Computed values

Q: What does r²SCAN give for Sr₅V₃O₁₂(O₂) in No. 176?
A: The mean atomic volume is 14.7 Å³/atom.

Task: estimate the r²SCAN result for BeGeAs₂ in No. 122.
Answer: max. EO coefficient rij 1.59 pm/V, maximum electro-optic figure of merit n³r 59.4 pm/V and largest electro-optic n³r normalised to the permittivity along the field 4.85 pm/V

Q: What does r2SCAN+rVV10 and r2SCAN give for BN in No. 187?
A: The effective e33 along the optimum direction is 0.35 C/m², the max. longitudinal piezo coefficient d is 0.5 pC/N, the maximum shear piezoelectric coefficient d is 1.0 pC/N, the hydrostatic piezoelectric strain coefficient (magnitude) is 0.0 pC/N, the longitudinal g_max is 8.7 mV m/N and the maximum thickness-mode electromechanical coupling coefficient k_t² is 0.2 %.

Q: What does HSE06 give for Sr₄MoO₆ in No. 15?
A: The electronic part of the relative permittivity (εel) is 3.98, the n is 2.00, the birefringence δ is 0.110, the normal-incidence reflectivity from ε∞ is 0.111 and the electronic polarizability is 19.9 Å³ per formula unit.

Q: What does r2SCAN + SOC give for DyMgIn in No. 189 (remark: The undoped crystal's own electrons and holes change the coefficient by 10 μV/K or more up to 10²⁰ per cm³ at 300 K, up to 10²¹ at 600 K and up to 10²¹ at 900 K, and the second set's often at heavier doping and lower temperature too. Those values, of which some even have their sign reversed, hang on the overlap, and on giving electrons and holes the same relaxation time. r2SCAN can close a real gap. In the DFT code and without spin-orbit coupling, HSE06 gives these bands no gap)?
A: The intrinsic a-axis thermopower at 300 K is -6 μV K⁻¹, the intrinsic a-axis thermopower at 600 K is -15 μV K⁻¹, the intrinsic a-axis thermopower at 900 K is -20 μV K⁻¹, the Seebeck coefficient Sc of the undoped material at 300 K is -22 μV K⁻¹, the Seebeck coefficient Sc of the undoped material at 600 K is -36 μV K⁻¹ and the Seebeck coefficient Sc of the undoped material at 900 K is -34 μV K⁻¹.

Q: What does r2SCAN+U give for LiVO(PO4) in Pnma (at 600 K)?
A: The frequency ω at which the normalized cumulative κL reaches 50% is 90 cm-1 and the frequency ω at which the normalized cumulative κL reaches 90% is 834 cm-1.

Q: What does r²SCAN give for Na₅AuO₄ in No. 12?
A: The 1D u_rms(Na) at 298 K is 0.115 angstrom, the 1D u_rms(Au) at 298 K is 0.080 angstrom and the 1D u_rms(O) at 298 K is 0.100 angstrom.

Task: estimate the r²SCAN result for K₅ThF₉ in No. 36 (remark: signs depend on the cell's orientation).
Answer: d15 1.1 pC/N, d24 5.7 pC/N, d31 -3.2 pC/N, d32 4.5 pC/N and d33 1.9 pC/N